Calculated properties

* free-standing Hf$_{0.5}$Zr$_{0.5}$O$_2$ slab (parent phase: polar orthorhombic Pca21, orientation: (011), cation layers: 8), c as the polar axis, Hf layers alternating with Zr layers, each surface carrying 3 adsorbed HCl per 37 Å²: r2SCAN+rVV10 (remark: not checked against measurements; it may have no barrier to the lower form; only metastable) cation Bader charge averaged over cation layer 7 (layer 1 at the positive polar face) 2.68 e, cation Bader charge averaged over cation layer 8 (layer 1 at the positive polar face) 2.60 e
* free-standing ZrO$_2$ slab (parent phase: polar orthorhombic Pca21, orientation: (101), cation layers: 8), clean slab at -3% equibiaxial strain, polar axis along [001], surfaces named for the initial (as-cut) polarization direction: r2SCAN+rVV10 (remark: not checked against measurements; the film left that phase as it relaxed, and what it became depends on the search) cation Bader charge averaged over cation layer 7 (layer 1 at the positive polar face) 2.66 e, cation Bader charge averaged over cation layer 8 (layer 1 at the positive polar face) 2.61 e
* free-standing HfO$_2$ slab (parent phase: polar orthorhombic Pca21, orientation: (101), cation layers: 8), polar axis c, with 1 × (O²⁻ added on the positive face and O²⁻ taken off on the negative face) per 36 Å² cell: r2SCAN+rVV10 (remark: not checked against measurements) cation Bader charge averaged over cation layer 7 (layer 1 at the positive polar face) 2.64 e, cation Bader charge averaged over cation layer 8 (layer 1 at the positive polar face) 2.57 e